Calculated properties

formula; case; functional; remark; result
surface dissociation step NH₂CH₂CH₂NH* + * → NH₂CH₂CH₂N* + H* on Al/Ni-terminated NiAl(110); -; r2SCAN+rVV10//rev-vdW-DF2; the same calculation in rev-vdW-DF2 missed its lab check; transition-state energy relative to the adsorbed reactant 1.04 eV
SiFCH₃* → CH₃* + SiF* on Si-terminated IrSi(011) (b < a < c); -; optB88-vdW//rev-vdW-DF2; the same calculation in rev-vdW-DF2 missed its lab check; transition-state energy relative to the adsorbed reactant 0.97 eV
conversion of the adsorbed aluminum complex Al(acac)Cl₂ to AlCl₂* and acac* on CoAl(110) terminated by a plane of aluminum and cobalt atoms; acac: acetylacetonate; rev-vdW-DF2; this method missed its lab check; "transition-state energy relative to the adsorbed reactant 0.82 eV; ETS relative to the gas-phase reactant -1.30 eV"
dissociative splitting of P2(ads) to 2 P(ads) over Al-terminated Al₃Ti (110); -; optB88-vdW//rev-vdW-DF2; the same calculation in rev-vdW-DF2 missed its lab check; transition-state energy relative to the adsorbed reactant 0.38 eV
reaction Ru(acac)(CO)2* → Ru(acac)(CO)* + CO* on Ru(10-15); acac: acetylacetonate; rev-vdW-DF2; "this method missed its lab check; the barrier may be too low, as DFT didn't follow the whole path"; transition-state energy relative to the adsorbed reactant 0.27 eV
*Al(C₂H₅)₂Cl → *Al(C₂H₅)₂ + *Cl on RuAl(100) (Al-terminated); -; RPBE//rev-vdW-DF2; the saddle has no imaginary mode on a rigid slab; "transition-state energy relative to the adsorbed reactant 0.44 eV; ETS relative to the gas-phase reactant -0.32 eV"
surface reaction MoO₂(NH₂)(ads) → MoO(NH₂)(ads) + O(ads) on the Mo/N-terminated (001) plane of β-Mo₂N; -; RPBE//rev-vdW-DF2; -; transition-state energy relative to the adsorbed reactant 1.04 eV
loss of one H atom from adsorbed SiHI₃ to the surface, forming SiI₃* and H*, on Si-terminated WSi₂(112) in the tetragonal phase; -; r2SCAN+rVV10//rev-vdW-DF2; "the same calculation in rev-vdW-DF2 missed its lab check; a pose with a barely broken bond is lower; further bonds break past the saddle"; transition-state energy relative to the adsorbed reactant 0.24 eV
surface reaction SiH₃N(C(CH₃)(NCH₃))(CH₃)(ads) → Me-amd(ads) + SiH₃(ads) on NiSi₂(111) (Si termination); Me-amd: N,N'-dimethylacetamidinate; r2SCAN+rVV10//rev-vdW-DF2; "the same calculation in rev-vdW-DF2 missed its lab check; it probably has a faster way to split"; "transition-state energy relative to the adsorbed reactant 0.35 eV; ETS relative to the gas-phase reactant -0.86 eV"
CH₃C(C)CH* → CH₃CC* + CH* on W(110); -; RPBE//rev-vdW-DF2; -; transition-state energy relative to the adsorbed reactant 0.49 eV
HCOO* dissociation to CO₂* + H* at the (0001) surface of cobalt; -; r2SCAN+rVV10//rev-vdW-DF2; the same calculation in rev-vdW-DF2 missed its lab check; transition-state energy relative to the adsorbed reactant 0.90 eV
surface reaction AlH(CH₃)_ads → AlH_ads + CH₃_ads at the Al/Sc-terminated (111) surface of Al₃Sc; -; rev-vdW-DF2; this method missed its lab check; transition-state energy relative to the adsorbed reactant 1.28 eV